Calculated properties

Q: What does r²SCAN give for monazite-type CaSO4 (space group No. 14)?
A: The magnetic moment is 0.00 μB/atom.

Task: estimate the r²SCAN result for Pd5Sn3 (space group Cmmm).
Answer: magnetic moment 0.00 μB/atom